DFT results

PrNi2Sb2 (No. 139)
functional: DFT (r2SCAN)
C_abs/V of a small sphere in water (400–700 nm): 19 μm²/μm³
C_abs/V of a small sphere in water (700–1350 nm): 6.1 μm²/μm³

BaMg2IrGe (P4/mmm)
functional: DFT (r2SCAN)
C_abs/V of a small sphere in water (400–700 nm): 14 μm²/μm³
C_abs/V of a small sphere in water (700–1350 nm): 5.3 μm²/μm³

CaPd4AuSn2 (No. 166)
functional: DFT (r2SCAN)
C_abs/V of a small sphere in water (400–700 nm): 23 μm²/μm³
C_abs/V of a small sphere in water (700–1350 nm): 6.4 μm²/μm³

La8P3Se4F (R-3m)
functional: r2SCAN+rVV10
C_abs/V of a small sphere in water (400–700 nm): 13 μm²/μm³
C_abs/V of a small sphere in water (700–1350 nm): 27 μm²/μm³

La2Rh2Ga (No. 15)
functional: DFT (r2SCAN)
C_abs/V of a small sphere in water (400–700 nm): 14 μm²/μm³
C_abs/V of a small sphere in water (700–1350 nm): 4.8 μm²/μm³

Ba2Pd4Ga3Si (No. 115)
functional: DFT (r2SCAN)
C_abs/V of a small sphere in water (400–700 nm): 32 μm²/μm³
C_abs/V of a small sphere in water (700–1350 nm): 4.4 μm²/μm³

CaMnCuC (No. 129)
functional: DFT (r2SCAN)
C_abs/V of a small sphere in water (400–700 nm): 22 μm²/μm³
C_abs/V of a small sphere in water (700–1350 nm): 6.9 μm²/μm³

YMgRh2 (No. 225)
functional: DFT (r2SCAN)
C_abs/V of a small sphere in water (400–700 nm): 24 μm²/μm³
C_abs/V of a small sphere in water (700–1350 nm): 5.2 μm²/μm³

Ba2Cu3AlGe4 (No. 115)
functional: DFT (r2SCAN)
C_abs/V of a small sphere in water (400–700 nm): 15 μm²/μm³
C_abs/V of a small sphere in water (700–1350 nm): 8.8 μm²/μm³

Fe2CoAuN (No. 123)
functional: DFT (r2SCAN)
C_abs/V of a small sphere in water (400–700 nm): 15 μm²/μm³
C_abs/V of a small sphere in water (700–1350 nm): 5.7 μm²/μm³

La6IrZn5 (Cmmm)
functional: DFT (r2SCAN)
C_abs/V of a small sphere in water (400–700 nm): 18 μm²/μm³
C_abs/V of a small sphere in water (700–1350 nm): 5.5 μm²/μm³

ScCuSn (No. 186)
functional: DFT (r2SCAN)
C_abs/V of a small sphere in water (400–700 nm): 13 μm²/μm³
C_abs/V of a small sphere in water (700–1350 nm): 2.8 μm²/μm³

Hf8Pd3In (No. 123)
functional: DFT (r2SCAN)
C_abs/V of a small sphere in water (400–700 nm): 13 μm²/μm³
C_abs/V of a small sphere in water (700–1350 nm): 4.7 μm²/μm³

Mg7Rh2In2 (No. 71)
functional: DFT (r2SCAN)
C_abs/V of a small sphere in water (400–700 nm): 16 μm²/μm³
C_abs/V of a small sphere in water (700–1350 nm): 4.8 μm²/μm³

Y2RhAl4Ge2 (No. 139)
functional: DFT (r2SCAN)
C_abs/V of a small sphere in water (400–700 nm): 12 μm²/μm³
C_abs/V of a small sphere in water (700–1350 nm): 6.0 μm²/μm³

LaRuPdGe2 (No. 119)
functional: DFT (r2SCAN)
C_abs/V of a small sphere in water (400–700 nm): 17 μm²/μm³
C_abs/V of a small sphere in water (700–1350 nm): 6.5 μm²/μm³

La2Pd3Cu2 (No. 63)
functional: DFT (r2SCAN)
C_abs/V of a small sphere in water (400–700 nm): 16 μm²/μm³
C_abs/V of a small sphere in water (700–1350 nm): 6.4 μm²/μm³

TiPd2Pt (No. 38)
functional: DFT (r2SCAN)
C_abs/V of a small sphere in water (400–700 nm): 7.6 μm²/μm³
C_abs/V of a small sphere in water (700–1350 nm): 2.1 μm²/μm³

Y2IrP (No. 38)
functional: DFT (r2SCAN)
C_abs/V of a small sphere in water (400–700 nm): 12 μm²/μm³
C_abs/V of a small sphere in water (700–1350 nm): 5.8 μm²/μm³

Sc4Zn2InGa (R-3m)
functional: DFT (r2SCAN)
C_abs/V of a small sphere in water (400–700 nm): 15 μm²/μm³
C_abs/V of a small sphere in water (700–1350 nm): 3.8 μm²/μm³

BaSnBi (No. 63)
functional: r2SCAN+rVV10
C_abs/V of a small sphere in water (400–700 nm): 14 μm²/μm³
C_abs/V of a small sphere in water (700–1350 nm): 3.8 μm²/μm³

Sr4Ga2Si5 (No. 10)
functional: DFT (r2SCAN)
C_abs/V of a small sphere in water (400–700 nm): 15 μm²/μm³
C_abs/V of a small sphere in water (700–1350 nm): 7.8 μm²/μm³

BaMgAg4Zn2 (No. 166)
functional: DFT (r2SCAN)
C_abs/V of a small sphere in water (400–700 nm): 25 μm²/μm³
C_abs/V of a small sphere in water (700–1350 nm): 2.2 μm²/μm³

Zr5AuZn4 (No. 123)
functional: DFT (r2SCAN)
C_abs/V of a small sphere in water (400–700 nm): 15 μm²/μm³
C_abs/V of a small sphere in water (700–1350 nm): 5.1 μm²/μm³

Y2Rh5GaB2 (No. 127)
functional: DFT (r2SCAN)
C_abs/V of a small sphere in water (400–700 nm): 14 μm²/μm³
C_abs/V of a small sphere in water (700–1350 nm): 5.8 μm²/μm³

Er3Ni6Si2 (No. 229)
functional: DFT (r2SCAN)
C_abs/V of a small sphere in water (400–700 nm): 18 μm²/μm³
C_abs/V of a small sphere in water (700–1350 nm): 3.7 μm²/μm³

BaAuGa (P213)
functional: DFT (r2SCAN)
C_abs/V of a small sphere in water (400–700 nm): 20 μm²/μm³
C_abs/V of a small sphere in water (700–1350 nm): 5.2 μm²/μm³

NiRhZn3 (No. 63)
functional: DFT (r2SCAN)
C_abs/V of a small sphere in water (400–700 nm): 20 μm²/μm³
C_abs/V of a small sphere in water (700–1350 nm): 5.4 μm²/μm³

Ta4CoNi (No. 97)
functional: DFT (r2SCAN)
C_abs/V of a small sphere in water (400–700 nm): 12 μm²/μm³
C_abs/V of a small sphere in water (700–1350 nm): 3.6 μm²/μm³

TaPt2Cu (No. 59)
functional: DFT (r2SCAN)
C_abs/V of a small sphere in water (400–700 nm): 9.8 μm²/μm³
C_abs/V of a small sphere in water (700–1350 nm): 4.0 μm²/μm³

TaNb4Se2S2 (C2/m)
functional: DFT (r2SCAN)
C_abs/V of a small sphere in water (400–700 nm): 15 μm²/μm³
C_abs/V of a small sphere in water (700–1350 nm): 5.9 μm²/μm³

YSc2O4 (Cmcm)
functional: DFT (r2SCAN)
C_abs/V of a small sphere in water (400–700 nm): 17 μm²/μm³
C_abs/V of a small sphere in water (700–1350 nm): 22 μm²/μm³